Calculated properties

| Crystal | Case | Method | Remark | Result |
|---|---|---|---|---|
| aqueous cleavage of the Si-O bond of Si(CH3)3-OH (a cluster model of a low-k organosilicate) by OH⁻ | 3 further explicit waters, etchant at 1 mol/L, associative path | ωB97M-V/SMD//B3LYP-D4 | this method missed its lab check | gas-phase electronic part of the Gibbs energy barrier at 25 °C -47.7 kJ/mol; continuum solvation part of the Gibbs energy barrier at 25 °C 54.0 kJ/mol; zero-point part of the Gibbs energy barrier at 25 °C 13.1 kJ/mol; thermal enthalpy part of the Gibbs energy barrier at 25 °C -3.3 kJ/mol; entropic (-TΔS) part of the Gibbs energy barrier at 25 °C 59.0 kJ/mol |
| the aqueous cleavage of the Si-H bond of SiH3-H by HF2⁻ with NH4⁺ | 3 further explicit waters, etchant at 1 mol/L, its parts already together, associative path | ωB97M-V/SMD//B3LYP-D4 | this method missed its lab check | gas-phase electronic part of the Gibbs energy barrier at 25 °C 19.9 kJ/mol; continuum solvation part of the Gibbs energy barrier at 25 °C 10.7 kJ/mol; zero-point part of the Gibbs energy barrier at 25 °C 2.1 kJ/mol; thermal enthalpy part of the Gibbs energy barrier at 25 °C 0.0 kJ/mol; entropic (-TΔS) part of the Gibbs energy barrier at 25 °C 39.1 kJ/mol |
| wet-etch step in which HF in water breaks the Mo-O bond of the MoO3 cluster model MoO2(OH)-OMoO2OH | 2 further explicit waters, etchant at 1 mol/L, a path on which the metal first binds the new group | ωB97M-V/SMD//B3LYP-D4 | this method missed its lab check; the metal has fewer neighbors than in many solids, so may react far more easily than its film; the metal may hold too few waters; ωB97M-V's barriers on metals are below measured ones; forms with a further bridge, which can be much lower, were left out | gas-phase electronic part of the Gibbs energy barrier at 25 °C -1.3 kJ/mol; continuum solvation part of the Gibbs energy barrier at 25 °C 54.6 kJ/mol; zero-point part of the Gibbs energy barrier at 25 °C -9.1 kJ/mol; thermal enthalpy part of the Gibbs energy barrier at 25 °C -2.0 kJ/mol; entropic (-TΔS) part of the Gibbs energy barrier at 25 °C 3.3 kJ/mol |
| Cl2-induced oxidation in water of the Si–Ge linkage in a SiH2(GeH3)–GeH3 cluster representing SiGe | 3 further explicit waters, etchant at 1 mol/L, one-step oxidation | ωB97M-V/SMD//B3LYP-D4 | this method missed its lab check; ωB97M-V's barriers for Ge and SiGe are far above those from measured etch rates | gas-phase electronic part of the Gibbs energy barrier at 25 °C 97.4 kJ/mol; continuum solvation part of the Gibbs energy barrier at 25 °C -47.5 kJ/mol; zero-point part of the Gibbs energy barrier at 25 °C 5.2 kJ/mol; thermal enthalpy part of the Gibbs energy barrier at 25 °C 2.2 kJ/mol; entropic (-TΔS) part of the Gibbs energy barrier at 25 °C 49.5 kJ/mol |
| H2O2-driven aqueous oxidation of the Si-C bond of the cluster SiF3-CH2SiH3, modelling SiC or SiCO | 3 further explicit waters, etchant at 1 mol/L, multistep oxidation | ωB97M-V/SMD//B3LYP-D4 | this method missed its lab check; probably too high, as this functional overestimates saddles with a long O-O bond | gas-phase electronic part of the Gibbs energy barrier at 25 °C 66.9 kJ/mol; continuum solvation part of the Gibbs energy barrier at 25 °C 9.5 kJ/mol; zero-point part of the Gibbs energy barrier at 25 °C 2.2 kJ/mol; thermal enthalpy part of the Gibbs energy barrier at 25 °C -1.9 kJ/mol; entropic (-TΔS) part of the Gibbs energy barrier at 25 °C 55.7 kJ/mol |
| the aqueous oxidation of the Si-C bond of SiF3-CH2SiH3 (a cluster model of SiC or SiCO) by HO2⁻ | 3 further explicit waters, etchant at 1 mol/L, multistep oxidation | ωB97M-V/SMD//B3LYP-D4 | this method missed its lab check; probably too high, as this functional overestimates saddles with a long O-O bond | gas-phase electronic part of the Gibbs energy barrier at 25 °C 171.8 kJ/mol; continuum solvation part of the Gibbs energy barrier at 25 °C -38.2 kJ/mol; zero-point part of the Gibbs energy barrier at 25 °C -7.9 kJ/mol; thermal enthalpy part of the Gibbs energy barrier at 25 °C -3.5 kJ/mol; entropic (-TΔS) part of the Gibbs energy barrier at 25 °C 9.2 kJ/mol |
| OH⁻/N(CH3)4⁺ attack on the Si–O bond of Si(NH2)(OH)2–OSiH3 (SiON cluster model) in water | 3 further explicit waters, etchant at 1 mol/L, its parts already together, associative path | ωB97M-V/SMD//B3LYP-D4 | this method missed its lab check | gas-phase electronic part of the Gibbs energy barrier at 25 °C 39.2 kJ/mol; continuum solvation part of the Gibbs energy barrier at 25 °C 15.6 kJ/mol; zero-point part of the Gibbs energy barrier at 25 °C -5.4 kJ/mol; thermal enthalpy part of the Gibbs energy barrier at 25 °C -1.2 kJ/mol; entropic (-TΔS) part of the Gibbs energy barrier at 25 °C 2.4 kJ/mol |
| Si-H bond oxidation of an edge SiH-H on an H-terminated ten-silicon cage cluster representing Si(100), by aqueous H2O2 with NH3 | 3 further explicit waters, etchant at 1 mol/L, its parts already together, multistep oxidation | ωB97M-V/SMD//B3LYP-D4 | this method missed its lab check; probably too high, as this functional overestimates saddles with a long O-O bond | gas-phase electronic part of the Gibbs energy barrier at 25 °C 54.4 kJ/mol; continuum solvation part of the Gibbs energy barrier at 25 °C -6.7 kJ/mol; zero-point part of the Gibbs energy barrier at 25 °C 3.1 kJ/mol; thermal enthalpy part of the Gibbs energy barrier at 25 °C 0.7 kJ/mol; entropic (-TΔS) part of the Gibbs energy barrier at 25 °C 57.4 kJ/mol |
| oxidation of the Si-Si bond in the silicon cluster model Si(SiH3)(OH)2-SiH3 by H2SO5 in aqueous solution | 3 further explicit waters, etchant at 1 mol/L, its parts already together, one-step oxidation | ωB97M-V/SMD//B3LYP-D4 | this method missed its lab check | gas-phase electronic part of the Gibbs energy barrier at 25 °C -24.3 kJ/mol; continuum solvation part of the Gibbs energy barrier at 25 °C 64.4 kJ/mol; zero-point part of the Gibbs energy barrier at 25 °C -0.9 kJ/mol; thermal enthalpy part of the Gibbs energy barrier at 25 °C -0.8 kJ/mol |
| silicon nitride wet-etch step in which H2O cleaves the Si-N bond of the model cluster SiF3-NHSi(NH2)3 in aqueous solution | 3 further explicit waters, in pure water, associative path | ωB97M-V/SMD//B3LYP-D4 | this method missed its lab check; ωB97M-V's Si-N barriers are far below those from measured etch rates | gas-phase electronic part of the Gibbs energy barrier at 25 °C 22.4 kJ/mol; continuum solvation part of the Gibbs energy barrier at 25 °C 37.2 kJ/mol; zero-point part of the Gibbs energy barrier at 25 °C -8.6 kJ/mol; thermal enthalpy part of the Gibbs energy barrier at 25 °C -5.4 kJ/mol; entropic (-TΔS) part of the Gibbs energy barrier at 25 °C 10.7 kJ/mol |
| aqueous-phase reaction of Ge(OH)3-OH with F⁻ that breaks the Ge–O bond | 3 further explicit waters, etchant at 1 mol/L, associative path | ωB97M-V/SMD//B3LYP-D4 | this method missed its lab check | gas-phase electronic part of the Gibbs energy barrier at 25 °C -91.0 kJ/mol; continuum solvation part of the Gibbs energy barrier at 25 °C 90.4 kJ/mol; zero-point part of the Gibbs energy barrier at 25 °C 8.6 kJ/mol |
| SiH2(OSiH3)–OSiH3 + F⁻ reaction in water (Si–O cleavage, cluster model of HSQ) | 3 further explicit waters, etchant at 1 mol/L, associative path | ωB97M-V/SMD//B3LYP-D4 | this method missed its lab check; rough, as its top isn't a saddle | gas-phase electronic part of the Gibbs energy barrier at 25 °C -54.9 kJ/mol; continuum solvation part of the Gibbs energy barrier at 25 °C 55.3 kJ/mol; zero-point part of the Gibbs energy barrier at 25 °C 8.0 kJ/mol; thermal enthalpy part of the Gibbs energy barrier at 25 °C -3.6 kJ/mol; entropic (-TΔS) part of the Gibbs energy barrier at 25 °C 63.3 kJ/mol |
| aqueous Hf–N bond scission via acid hydrolysis with H3O⁺ in a HfF3-NHHf(OH)3 cluster representing the oxidized surface of hafnium nitride | 3 further explicit waters, etchant at 1 mol/L, hydrolysis | ωB97M-V/SMD//B3LYP-D4 | this method missed its lab check; the metal has fewer neighbors than in many solids, so may react far more easily than its film; the metal may hold too few waters; ωB97M-V's barriers on metals are below measured ones; forms with a further bridge, which can be much lower, were left out | gas-phase electronic part of the Gibbs energy barrier at 25 °C 80.7 kJ/mol; continuum solvation part of the Gibbs energy barrier at 25 °C -2.3 kJ/mol; zero-point part of the Gibbs energy barrier at 25 °C -4.2 kJ/mol; thermal enthalpy part of the Gibbs energy barrier at 25 °C -0.7 kJ/mol; entropic (-TΔS) part of the Gibbs energy barrier at 25 °C 0.8 kJ/mol |
| silicon nitride wet-etch step in which water, aided by H3PO4, cleaves the Si-N bond of the model cluster Si(NHSiH3)2F-NHSiH3 in aqueous solution | 3 further explicit waters, etchant at 1 mol/L, associative path | ωB97M-V/SMD//B3LYP-D4 | this method missed its lab check; ωB97M-V's Si-N barriers are far below those from measured etch rates | gas-phase electronic part of the Gibbs energy barrier at 25 °C 137.2 kJ/mol; continuum solvation part of the Gibbs energy barrier at 25 °C -46.3 kJ/mol; zero-point part of the Gibbs energy barrier at 25 °C -18.3 kJ/mol; thermal enthalpy part of the Gibbs energy barrier at 25 °C 3.7 kJ/mol; entropic (-TΔS) part of the Gibbs energy barrier at 25 °C -12.7 kJ/mol |
| wet-etch reaction in which OH⁻(aq) breaks the Si-Si bond of silicon native oxide modeled as a SiH(OSiH3)2-SiH3 cluster | 3 further explicit waters, etchant at 1 mol/L, associative path | ωB97M-V/SMD//B3LYP-D4 | this method missed its lab check | gas-phase electronic part of the Gibbs energy barrier at 25 °C -80.9 kJ/mol; continuum solvation part of the Gibbs energy barrier at 25 °C 53.2 kJ/mol; zero-point part of the Gibbs energy barrier at 25 °C 4.2 kJ/mol; thermal enthalpy part of the Gibbs energy barrier at 25 °C -3.2 kJ/mol; entropic (-TΔS) part of the Gibbs energy barrier at 25 °C 62.5 kJ/mol |
| aqueous cleavage of the Ge-Ge bond of Ge(OH)2-Ge on an edge of a ten-atom cage cut from germanium and capped with H, as on a (100) face (a cluster model of germanium) by F⁻ | 3 further explicit waters, etchant at 1 mol/L, associative path | ωB97M-V/SMD//B3LYP-D4 | this method missed its lab check; ωB97M-V's barriers for Ge and SiGe are far above those from measured etch rates | gas-phase electronic part of the Gibbs energy barrier at 25 °C -65.8 kJ/mol; continuum solvation part of the Gibbs energy barrier at 25 °C 128.0 kJ/mol; zero-point part of the Gibbs energy barrier at 25 °C -3.0 kJ/mol; thermal enthalpy part of the Gibbs energy barrier at 25 °C -3.8 kJ/mol; entropic (-TΔS) part of the Gibbs energy barrier at 25 °C 67.2 kJ/mol |
| oxidation of the Ge–Si bond in GeH(OH)2-SiH3 (a cluster model of SiGe) by aqueous H2O2 in the presence of HCl | 3 further explicit waters, etchant at 1 mol/L, its parts already together, multistep oxidation | ωB97M-V/SMD//B3LYP-D4 | this method missed its lab check; ωB97M-V's barriers for Ge and SiGe are far above those from measured etch rates | gas-phase electronic part of the Gibbs energy barrier at 25 °C 89.9 kJ/mol; continuum solvation part of the Gibbs energy barrier at 25 °C -27.3 kJ/mol; zero-point part of the Gibbs energy barrier at 25 °C -6.0 kJ/mol; thermal enthalpy part of the Gibbs energy barrier at 25 °C -1.2 kJ/mol; entropic (-TΔS) part of the Gibbs energy barrier at 25 °C 3.4 kJ/mol |
| the aqueous cleavage of the Ti-N bond of Ti(OOH)(OH)2-NHTi(OH)3 (a cluster model of titanium nitride in peroxide) by OH⁻ | 3 further explicit waters, etchant at 1 mol/L, hydrolysis | ωB97M-V/SMD//B3LYP-D4 | this method missed its lab check; the metal has fewer neighbors than in many solids, so may react far more easily than its film; the metal may hold too few waters; ωB97M-V's barriers on metals are below measured ones; forms with a further bridge, which can be much lower, were left out | gas-phase electronic part of the Gibbs energy barrier at 25 °C 16.4 kJ/mol; zero-point part of the Gibbs energy barrier at 25 °C -12.5 kJ/mol; thermal enthalpy part of the Gibbs energy barrier at 25 °C 1.8 kJ/mol; entropic (-TΔS) part of the Gibbs energy barrier at 25 °C -5.2 kJ/mol |
| F⁻-mediated splitting of InF2(H2O)-NHIn(OH)2(H2O) (InN model cluster) at its In–N bond under aqueous conditions | 3 further explicit waters, etchant at 1 mol/L, a path on which the metal first binds the new group | ωB97M-V/SMD//B3LYP-D4 | this method missed its lab check; the metal has fewer neighbors than in many solids, so may react far more easily than its film; the metal may hold too few waters; ωB97M-V's barriers on metals are below measured ones; forms with a further bridge, which can be much lower, were left out | gas-phase electronic part of the Gibbs energy barrier at 25 °C 57.7 kJ/mol; continuum solvation part of the Gibbs energy barrier at 25 °C 18.4 kJ/mol; zero-point part of the Gibbs energy barrier at 25 °C -0.8 kJ/mol; thermal enthalpy part of the Gibbs energy barrier at 25 °C -2.0 kJ/mol; entropic (-TΔS) part of the Gibbs energy barrier at 25 °C 3.4 kJ/mol |
| aqueous cleavage of the Ge-Ge bond of Ge(OH)-Ge at a corner of a ten-atom cage cut from germanium and capped with H, as on a (111) face (a cluster model of germanium) by water | 3 further explicit waters, in pure water, associative path | ωB97M-V/SMD//B3LYP-D4 | this method missed its lab check; ωB97M-V's barriers for Ge and SiGe are far above those from measured etch rates | gas-phase electronic part of the Gibbs energy barrier at 25 °C 103.1 kJ/mol; continuum solvation part of the Gibbs energy barrier at 25 °C -10.3 kJ/mol; zero-point part of the Gibbs energy barrier at 25 °C 0.5 kJ/mol; thermal enthalpy part of the Gibbs energy barrier at 25 °C -0.6 kJ/mol; entropic (-TΔS) part of the Gibbs energy barrier at 25 °C 46.8 kJ/mol |
| scission of the Si–O bond of Si(C6H5)(OH)2-OSiH3, a cluster model of a low-κ film or a silane monolayer, by HF together with H3O⁺ in water | 3 further explicit waters, etchant at 1 mol/L, its parts already together, associative path | ωB97M-V/SMD//B3LYP-D4 | this method missed its lab check | gas-phase electronic part of the Gibbs energy barrier at 25 °C -67.8 kJ/mol; continuum solvation part of the Gibbs energy barrier at 25 °C 54.5 kJ/mol; zero-point part of the Gibbs energy barrier at 25 °C 11.3 kJ/mol; thermal enthalpy part of the Gibbs energy barrier at 25 °C -0.8 kJ/mol; entropic (-TΔS) part of the Gibbs energy barrier at 25 °C 56.2 kJ/mol |
| B–O bond cleavage in BF2-OSi(OH)3 (a borosilicate glass cluster model) by H2F3⁻ in aqueous solution | 3 further explicit waters, etchant at 1 mol/L, associative path | ωB97M-V/SMD//B3LYP-D4 | this method missed its lab check | gas-phase electronic part of the Gibbs energy barrier at 25 °C 89.2 kJ/mol; continuum solvation part of the Gibbs energy barrier at 25 °C 11.7 kJ/mol; zero-point part of the Gibbs energy barrier at 25 °C -5.1 kJ/mol; thermal enthalpy part of the Gibbs energy barrier at 25 °C 0.5 kJ/mol; entropic (-TΔS) part of the Gibbs energy barrier at 25 °C -5.1 kJ/mol |
| Si-H scission in Si(CH3)3-H, a cluster model of hydrogen-rich SiC or SiCO, by OH⁻ in water | 3 further explicit waters, etchant at 1 mol/L, associative path | ωB97M-V/SMD//B3LYP-D4 | this method missed its lab check | gas-phase electronic part of the Gibbs energy barrier at 25 °C -2.8 kJ/mol; continuum solvation part of the Gibbs energy barrier at 25 °C 31.3 kJ/mol; zero-point part of the Gibbs energy barrier at 25 °C 5.4 kJ/mol; thermal enthalpy part of the Gibbs energy barrier at 25 °C 2.1 kJ/mol; entropic (-TΔS) part of the Gibbs energy barrier at 25 °C 44.4 kJ/mol |
| breaking of the Si-N bond of the SiN_x model cluster Si(OH)3-NHSiH3 by the H3PO4/H3O⁺ pair in water | 3 further explicit waters, etchant at 1 mol/L, its parts already together, associative path | ωB97M-V/SMD//B3LYP-D4 | this method missed its lab check; ωB97M-V's Si-N barriers are far below those from measured etch rates | gas-phase electronic part of the Gibbs energy barrier at 25 °C -44.9 kJ/mol; continuum solvation part of the Gibbs energy barrier at 25 °C 0.4 kJ/mol; zero-point part of the Gibbs energy barrier at 25 °C 23.6 kJ/mol; thermal enthalpy part of the Gibbs energy barrier at 25 °C -4.8 kJ/mol |